First-principles data

Formula & Symmetry & Case & Method & Remark & Substitutional energy [eV] \\
\hline
La$_{3}$Ga$_{4}$Cl & I4/mcm, #140 & substitutional Ge on the Ga site (Ge$_{\mathrm{Ga}}$), 1/16 substitution & MACE-MPA-0 (machine-learned potential) & - & -0.2 \\
Ba$_{5}$Ga$_{5}$Si & P$\bar{6}$m2, #187 & substitutional Ge on the Si site (Ge$_{\mathrm{Si}}$), 1/4 substitution & r²SCAN & - & -0.6 \\
Ba2NbIrO6 & Fm-3m & Y substituting for Ba, 1 in 6 & OFR2 & doubtful: it includes the strain energy of another functional's geometry & 1.2 \\
Zr$_{2}$Sn$_{3}$S$_{10}$ & P$\bar{3}$m1, #164 & substitutional In on the Sn site (In$_{\mathrm{Sn}}$) (site 2 of 2), 1/9 substitution & r²SCAN+D3(BJ) & - & 0.8 \\
ZrTe & P-6m2 & I substituting for Te, 1 in 18 & r²SCAN & - & 1.4 \\
La$_{3}$AlN & R$\bar{3}$m, #166 & substitutional As on the N site (As$_{\mathrm{N}}$), 1/7 substitution & HSE & - & 1.8 \\
WP$_{2}$ & C2/m, #12 & substitutional Y on the W site (Y$_{\mathrm{W}}$), 1/12 substitution & HSE & - & 0.4 \\
Hf2CoGe2 & Cmmm & Fe substituting for Co, 1 in 6 & GGA-PBEsol & doubtful: it relaxed to a cell whose proportions differ from the given one's by over 8% & 0.2 \\
MgZn3Te4 & Amm2 & Ag substituting for Zn (site 2 of 2), 1 in 12 & rMS-RPBEl & doubtful: it includes the strain energy of another functional's geometry & 1.2 \\
Cu$_{2}$GaAlO$_{4}$ & P$\bar{3}$m1, #164 & substitutional Sn on the Ga site (Sn$_{\mathrm{Ga}}$), 1/4 substitution & DFT-LDA & doubtful: it includes the strain energy of another functional's geometry & 2.9 \\
tetragonal SrHfO3 & I4/mcm & Bi substituting for Hf, 1 in 8 & optB86b-vdW & doubtful: it includes the strain energy of another functional's geometry & 9.0 \\
PtSi2 & Fm-3m & Zn substituting for Pt, 1 in 16 & r²SCAN & - & 3.7 \\